PBEsol ΔSCF on r2SCAN+rVV10 geometries gives a surface Zn atom (bonded to 2 F and O, and to S of the adsorbate; 0.2 Å below the adsorbate-free surface's top heavy atom) beside intact adsorbed EtSH on fluorinated wurtzite ZnO(10-10) slab, 11.9 F per nm² (adsorbed at an areal density of 0.75/nm²) (remark: its lab check passed, but had no case like this; the surface is metastable, as it has a lower form; its calibration, in a metal, may not carry over; a bond of the surface opens) a Zn 2p3/2 BE (vs. E_vac of the adsorbate-free surface, one-point calibration to experiment) of 1028.53 eV.